{"formula": "the gas-phase dissociative electron attachment e⁻ + SnCl3(NiPr2) → SnCl2(NiPr2) + Cl⁻", "xc": "ωB97M-V//ωB97X-D3(BJ)", "remark": "not checked against measurements", "thermochemical onset at 0 K [eV]": -0.23}
{"formula": "elementary step SiBrI3* + * → SiBrI2* + I* on tetragonal WSi2(112) with Si termination", "xc": "optB88-vdW//rev-vdW-DF2", "remark": "the same calculation in rev-vdW-DF2 missed its lab check", "TS energy vs. gas-phase reactant [eV]": -2.17}
{"formula": "a free-standing (110) film of 4 cation layers cut from tetragonal (P42/nmc) Hf0.5Zr0.5O2", "case": "indexed on a 3.6 × 3.6 × 5.2 Å cell, Hf and Zr in alternate planes, with 2 × (O replaced by 2 F) on each face per 26 Å² cell", "xc": "r2SCAN+rVV10", "remark": "not checked against measurements; the film left that phase as it relaxed, and what it became depends on the search; the k-mesh can miss a band edge", "ionisation potential averaged over the two faces [eV]": 7.76, "electron affinity averaged over both surfaces [eV]": 3.30, "calculated band-gap energy (counting any surface states) [eV]": 4.46}
{"formula": "Si3N4 on (111)-oriented Si", "case": "Si atom (bonded to 4 N at 1.67 to 1.86 Å; 1.7 Å from the defect's centre; 1.5 Å into the amorphous Si3N4 from the interface) at an N dangling bond (backed by two Si) (charge 0; spin moment 1 μB; 0.8 Å into the amorphous Si3N4 from the interface) in a stack", "xc": "PBEsol ΔSCF on HSE06 geometries", "remark": "atoms' shifts narrowly missed their lab check; one small model of the interface; not converged with the cell's size; includes a move of the unpaired electrons, which photoemission may not show; the frozen core made Si's shifts 12% too large in test molecules; includes this model's interface dipole", "ΔBE(Si 2p), final-state term, w.r.t. mean line inside defect-free Si [eV]": 0.81}
{"formula": "the reaction Al(CH3)3F* + RuOF3* → Al(CH3)2F* + RuO(CH3)F3* on Ru(0001)", "xc": "harmonic transition-state theory on r2SCAN+rVV10//rev-vdW-DF2", "remark": "the same calculation in rev-vdW-DF2 missed its lab check on barriers; a bond is so stretched that an adsorbate may be little more than its pieces; a pose with a barely broken bond is lower; the barrier may be far too high, as the path may not begin at the reactant's lowest pose; the path may not begin at the reactant's pose; only an estimate, as no saddle converged; a reactant or product has no intact minimum", "log10 of the forward rate coefficient in s⁻¹ per surface site at 200 °C, for unit coverages of the reactants": -10.8, "log10 of the forward rate coefficient in s⁻¹ per surface site at 300 °C, for unit coverages of the reactants": -6.4, "log10 of the forward rate coefficient in s⁻¹ per surface site at 400 °C, for unit coverages of the reactants": -3.3}
{"formula": "hydroxylated monoclinic HfO2(-111), with 2.3 terminal OH and 2.3 bridging OH per nm²", "case": "C atom (in C3H7Cl2Si; bonded to 2 H, C and Si) of the adsorbed product of the step O-H* + Si(nPr)Cl3 → O-Si(nPr)Cl2* + HCl, coverage 0.76 per nm²", "xc": "r2SCAN on r2SCAN+rVV10 geometries", "remark": "the product may have lower forms", "Bader charge on C in the ground state [e]": -0.64, "final-state Bader charge of C, including the core-hole charge [e]": -1.35, "increase in the adsorbate's Bader electron population with the core hole (an overestimate of the charge transfer)": 0.16}
{"formula": "interstitial H in amorphous InGaZnO4 (cooled at 270 K/ps)", "case": "charge -1, as a hydroxyl whose O is bonded to Zn at 1.97 Å, Ga at 2.13 Å, Ga at 2.28 Å, with the next O 2.01 Å from H", "xc": "DFT-r2SCAN", "remark": "a learned potential made the glass; this method's wavenumbers just missed their lab check", "harmonic O–H stretch wavenumber [cm-1]": 3462, "O-H bond length [Å]": 0.980, "q_Bader(H) [e]": 0.62}
{"formula": "EtCOOH adsorbed on bare cubic TaN(100), distorted", "case": "adsorbed as the whole molecule, 0.65 per square nanometre", "xc": "r2SCAN+rVV10", "remark": "the thin slab distorts; the surface is metastable, as it has a lower form; at best metastable, as a reacted form is lower in r2SCAN+rVV10", "shortest interfacial O-Ta bond, adsorbate O to substrate Ta [Å]": 2.08, "shortest interfacial C-N bond, adsorbate C to substrate N [Å]": 1.48, "largest change in C–O bond distance upon adsorption [Å]": 0.189, "largest change in C–H bond distance upon adsorption [Å]": 0.014}
{"formula": "beta-Si3N4", "sg": "#176", "case": "aluminum substitutional on silicon (Al_Si), -1 charge state, 1 × 10²⁰ defects per cm³, excluding scattering by free carriers, isotropic average", "xc": "HSE06 (partly with r2SCAN force constants) + T-matrix and Boltzmann transport", "remark": "the same calculation in r2SCAN missed its lab check on dopants that give free carriers; the defect's scattering is probably a little low; this method makes the pure crystal's conductivity far too high", "defect-induced thermal resistivity at 300 K [m K/kW]": 1.3}
{"formula": "NiCl2 (10-14)", "case": "reaction Ni(N2H4)* + 2 Cl* → Ni vacancy + NiCl2(N2H4)(g) at a top Ni atom (originally bonded to 5 Cl), 1.44 nm^2 surface supercell", "xc": "rev-vdW-DF2//r2SCAN+rVV10", "remark": "not checked against measurements", "energy to desorb the etch product [eV]": 2.89}
{"formula": "Sn_3 cluster on monolayer WSe2", "case": "most stable 3D or vertical isomer", "xc": "r2SCAN+rVV10", "min. d(Sn–Sn), intracluster [Å]": 2.71, "nearest-neighbour distance to surface Se [Å]": 2.99, "net atomic charge summed over the cluster, Bader method [e]": 0.20, "net spin magnetisation of the cluster by Hirshfeld partitioning [μB]": 0.0, "metal–support adhesion energy of the whole cluster, with the free cluster held in its adsorbed shape (positive if bound) [eV]": 0.83}
{"formula": "O3 adsorbed on Cu(111)", "xc": "optB88-vdW//rev-vdW-DF2", "remark": "the same calculation in rev-vdW-DF2 missed its lab check; some starts fell apart, so it may be short-lived", "adsorption energy, with more negative values meaning stronger binding [eV]": -2.55, "energy of formation from H2O(g) and H2(g) [eV]": 5.97}
{"formula": "dissociative electron attachment to gas-phase CHF=CH forming C2HF⁻ + H", "case": "parent molecule: 2-fluorovinyl radical", "xc": "B2GP-PLYP-D3(BJ)//ωB97X-D3(BJ)", "remark": "not checked against measurements", "thermochemical onset at 0 K [eV]": 2.26}
{"formula": "gaseous Si(CF3)Cl3", "case": "name: trichloro(trifluoromethyl)silane", "xc": "r2SCAN-D4//ωB97X-D3(BJ)", "remark": "this method's mean absolute error is over its lab check's limit", "electron affinity E(optimized neutral) − E(optimized anion) [eV]": 1.04}
{"formula": "single nitrogen atom substituted into the iridium lattice 2.2 Å beneath the (111) face", "case": "structural relaxation displaces nitrogen from the site", "xc": "rev-vdW-DF2", "remark": "this method missed its lab check on pure metals", "N-on-Ir defect formation energy E_f (chemical potentials: gas-phase NH3 − 3/2 H2 for N, elemental solid for Ir) [eV]": 3.85, "solute segregation energy (zero at the corresponding site 4.4 Å deep, negative where this site is more stable) [eV]": -0.66}
{"formula": "Si0.5Ge0.5(100), with OH on each dimer's Si and H on its Ge, on alternate sides of the row", "case": "etch step (*Ge)(*GeH)(*Si)Si(OH) + HF(g) → (*Ge)(*Si)SiF(OH) + *GeH2 (HF breaking the Si-Ge dimer bond), at the Si that starts bonded to O at 1.66, Si at 2.36, Ge at 2.40 and Ge at 2.46 Å, whose 2.46 Å bond breaks, 1.22 nm² cell", "xc": "rev-vdW-DF2//r2SCAN+rVV10", "remark": "not checked against measurements; one random arrangement of the alloy", "adsorption energy E_ads before reaction (negative = exothermic) [eV]": -0.63, "reaction energy ΔE_r (product relative to isolated reactants) [eV]": -1.34}
{"formula": "amorphous Al2O3 with 7.2×10¹⁴ OH/cm²", "case": "reaction [C4H10O3P]* + Mo(CO)6 → [C4H10O3P]Mo(CO)5* + CO at a full inhibitor layer of butylphosphonic acid (bound by BuPO3H2 + OH* → PC4H10O3* + H2O; 5.4 per nm²), 1.11 nm² supercell, gas pressure 10 Pa", "xc": "transition-state theory on r2SCAN+rVV10", "remark": "not checked against measurements; a higher saddle may lie on the way; from a constrained structure, not a true saddle; one patch of a glass that a learned potential made; the constraint may raise the top; the reference layer relaxed to a lower form; the slab has a lower form; with estimated vibrations", "activation energy for reaction out of the adsorbed state from the Arrhenius equation at 250 °C [eV]": 2.30, "base-10 logarithm of the Arrhenius A factor for reaction from the adsorbed precursor state in s⁻¹ at 250 °C": 12.3, "log10 of the surface reaction rate constant relative to the adsorbed state, k in s⁻¹, T = 250 °C": -9.9, "lg of the reactive collision probability at the surface at 250 °C": -22.8}
{"formula": "ZrBr3⁺ + Br dissociation pathway of isolated ZrBr4⁺", "xc": "ωB97M-V//ωB97X-D3(BJ)", "remark": "not checked against measurements", "0 K dissociation energy [eV]": 1.44}
{"formula": "the reaction CH3C(CH2)NH2* → CH3C(CH2)NH* + H* on Si-terminated NiSi2(111)", "xc": "harmonic transition-state theory on r2SCAN+rVV10//rev-vdW-DF2", "remark": "the same calculation in rev-vdW-DF2 missed its lab check on barriers", "log10 of the forward rate constant in s⁻¹ at 200 °C": 7.6, "log10 of the forward rate constant in s⁻¹ at 300 °C": 8.4, "log10 of the forward rate constant in s⁻¹ at 400 °C": 9.0, "common logarithm of the rate constant of the back reaction in s⁻¹ per site, at 300 °C and unit coverages": 4.8, "log10 of the reactive sticking coefficient at 300 °C": 0.0}
{"formula": "wurtzite GaN doped with 33.3% In on the cation sites", "case": "(0001) film, 0% epitaxial strain, one Ga32In16N48 SQS supercell", "xc": "r2SCAN+rVV10", "average Bader charge of Ga [e]": 1.66, "average Bader charge of In [e]": 1.56, "average Bader charge of N [e]": -1.63}
{"formula": "gas-phase reaction Rh(EtCp)(cod) → Rh(cod) + EtCp", "case": "cod: 1,5-cyclooctadiene", "xc": "CCSD(T)//PBE0-D3(BJ)", "remark": "not checked against measurements", "bond strength as the dissociation enthalpy at T = 298 K [kJ/mol]": 417.2}
{"formula": "isolated neutral Co–Cu atom pair", "case": "lowest-energy electronic solution found, vs. two non-interacting atoms", "xc": "scalar-relativistic LDA", "remark": "not checked against measurements", "interaction energy at a separation of 1.2 Å [eV]": 26.13, "interaction energy at a separation of 1.3 Å [eV]": 15.14, "interaction energy at a separation of 1.4 Å [eV]": 8.322, "interaction energy at a separation of 1.5 Å [eV]": 4.000, "interaction energy at a separation of 1.6 Å [eV]": 1.177, "interaction energy at a separation of 1.8 Å [eV]": -1.646}
{"formula": "COH(a) → OH(a) + C(a) on TiAl(110) (γ phase, Al-terminated)", "xc": "optB88-vdW//rev-vdW-DF2", "remark": "not checked against measurements", "energy of reaction with all species adsorbed separately [eV]": -1.62}
{"formula": "wurtzite GaN doped with 16.7% Sc on the cation sites", "case": "(0001) thin film, in-plane biaxial strain +3%, one Ga40Sc8N48 quasirandom supercell, homogeneous ferroelectric switching along the path through the planar h-BN-like configuration", "xc": "r2SCAN+rVV10", "average volume per cation in the transition-state structure [Å³]": 22.58, "c/a (TS)": 1.410, "calculated band-gap energy (at the transition state) [eV]": 2.07}
{"formula": "Ga dangling bond (backed by three N) with added F near the interface of Al2SiO5 on GaN(0001)", "case": "Al2SiO5/GaN interface 1, gallium-polar (0001) orientation of the GaN, 0.8 Å into the GaN", "xc": "DFT-HSE06", "remark": "one site in one model; the site was built around H, so may be tight; a lower structure may be missing; the passivant also bonds to other atoms; not checked against measurements", "fluorine binding energy (positive when bound, relative to the free atom) for a charge-conserving reaction at q = 0 [eV]": 5.34, "E_b vs. free F atom (E_F = E_V of GaN, positive when bound) [eV]": 2.42, "fluorine binding energy referenced to the isolated atom (Fermi energy at the center of the GaN bandgap, positive if favorable) [eV]": 4.03, "energy cost of removing the bound F as a free atom with E_F at the conduction band edge of GaN [eV]": 5.34}
{"formula": "reaction CH3C(CH2)CH3* → CH3C(CH2)CH2* + H* on Al-terminated RuAl(100) precovered with 1.9 tmm per nm²", "case": "1.07 nm² cell, tmm: trimethylenemethane", "xc": "RPBE//rev-vdW-DF2", "remark": "the reactant is unbound in this method, so this means little", "activation energy from the adsorbed reactant [eV]": 1.04}
{"formula": "gallium zinc oxide (amorphous, 1 Ga per 1 Zn)", "case": "Zn atom (neighbours O at 1.94, 1.98, 2.06 and 2.10 Å; nearest metal Zn at 2.60 Å; 4.74 Å from the defect) at an O vacancy (charge +1; the missing O was bonded to 1 Ga and 2 Zn; nearest metals Ga at 1.8 Å, Zn at 2.1 Å, Zn at 2.2 Å, Ga at 2.9 Å and Ga at 3.3 Å)", "xc": "DFT-r2SCAN", "remark": "not checked against measurements; a learned potential made the glass; the isotropic part lacks core polarization; this form is never the stable one in HSE06", "Fermi contact term a_iso for ⁶⁷Zn [MHz]": 9.4, "⁶⁷Zn hyperfine tensor eigenvalue closest to zero [MHz]": 8.8, "⁶⁷Zn hyperfine principal value (intermediate in magnitude) [MHz]": 9.2, "principal ⁶⁷Zn HFCC (largest in magnitude) [MHz]": 10.0}
{"formula": "Al-doped, O-deficient anatase TiO2 (2 Al_Ti + 1 V_O in 16 f.u.)", "case": "minimum-energy configuration among those examined, no residual stress, sp. gr. P2/m, anatase parent-cell axes (a ≤ b), monodomain at constant strain and 0 K", "xc": "r2SCAN+rVV10 with PBEsol's Born charges and ε∞", "remark": "this method missed its lab check; its symmetry isn't settled", "mean zero-frequency dielectric permittivity ε(0)": 36.2, "total (electronic + ionic) dielectric constant along a": 35.5, "static dielectric constant along b": 50.7, "static k value in the c direction": 22.5}
{"formula": "Si-H bond oxidation by H2O2 in water (SiGe cluster model Si(GeH3)(SiH3)(OH)-H)", "case": "3 additional explicit waters, etchant concentration 1 mol L⁻¹, via a stepwise oxidation mechanism, not the lowest route located", "xc": "LC-ωPBE-D3(BJ)/SMD//B3LYP-D4", "remark": "this method missed its lab check", "activation free energy at 25 °C (largest rise from the reactants or any earlier minimum) [kJ/mol]": 147.2}
{"formula": "reaction Ni(iPr-amd)2* → Ni(CH3CH(CH3)NC(CH3)NC(CH3)CH3)(iPr-amd)* + H* on Al/Ni-terminated NiAl(110) precovered with 2.4 CH3 per nm²", "case": "1.64 nm² cell, iPr-amd: N,N'-diisopropylacetamidinate", "xc": "RPBE//rev-vdW-DF2", "remark": "the surface itself rearranges", "TS energy vs. gas-phase reactant [eV]": 1.99}
{"formula": "amorphous multicomponent oxide with In, Ga and Zn cations in a mole ratio of 3:1:2", "case": "O atom (bonded to 2 In, 1 Ga and 1 Zn at 1.87 to 2.57 Å), quenched, defect-free, sample ID 7", "xc": "r2SCAN with semicore states", "remark": "such values missed their lab check; a learned potential made the glass; the sign means little, as η is near 1", "oxygen-17 quadrupolar coupling C_Q [MHz]": -2.61}
{"formula": "Mo interstitial in a-HfSiO4", "case": "defect charge 0, energetically preferred site of each cell, arithmetic mean over cells", "xc": "DFT-r2SCAN", "remark": "not checked against measurements; a learned potential made the glass; charge or spin leaves the guest in some cells", "solution energy referenced to bulk Mo [eV]": 3.68, "incorporation energy relative to an isolated Mo atom [eV]": -1.94}